First-principles data

Calculations on Mo₃Zr₂Si₄ (P2₁/c) with GGA-PBEsol yield an elastic Debye temperature of 523.1 K.

Calculations on the (311) L12 Pd₃Ti surface (thickness t = 7.0 Å) with HSE (remark: doubtful: it includes the strain energy of another functional's geometry) yield a surface energy of 1.91 J/m².

Calculations on In₃Ag₃Y₂Gd (Amm2) with MGGAC yield a magnetic moment of 0.81 μB per atom.

Calculations on a neutral F vacancy (site 3 of 3) in InCrGaF6 (C2) (27-atom cell, from the pure elements) with GGA-PBEsol yield a formation energy of 3.98 eV.

Calculations on a neutral Ag-on-Y antisite (site 2 of 2) in Y3AgGa12 (P4/mmm) (32-atom cell) with r2SCAN+SOC yield a density of states within about 0.4 eV of the Fermi level of 0.346 states/eV per atom.

With r²SCAN, we obtain for Zn₃Au₂Rh (P4/mmm) a density of states within about 0.2 eV of the Fermi level of 0.242 states/eV per atom.

Calculations on gadolinium scandate (P2₁/m) with GGA-PBEsol yield an elastic Debye temperature of 390.1 K.

With HSE, we obtain for GeSi2N4 (P21/m) a computed widest gap near the Fermi level of 5.315 eV and a computed gap between filled and empty levels of 5.315 eV.

With HSE, we obtain for Cu₃YP₂ (C2/m) (remark: doubtful: it includes the strain energy of another functional's geometry) a formation energy of -0.65 eV per atom.

Calculations on CoLaSb₂ (P4/nmm) with r²SCAN yield a formation energy of -0.73 eV per atom.

Calculations on As incorporated on the Si sublattice (As_Si) in Os₂USi₂ (Fmmm) (1/16 substitution) with GGA-PBEsol yield a lattice constant a of 5.811 Å, a lattice constant b of 5.824 Å, a lattice constant c of 9.549 Å, a mean distance from the doped site to its 5 nearest neighbours of 2.429 Å and a change in volume per atom of 0.319 %.

Calculations on Co₂MoNbSi₂ (Pmn2₁) with r2SCAN+rVV10 yield a density of states within about 0.4 eV of the Fermi level of 0.564 states/eV per atom and an energy of mixing from NbCoSi and MoCoSi in the Pnma structure of -5.845 meV/atom.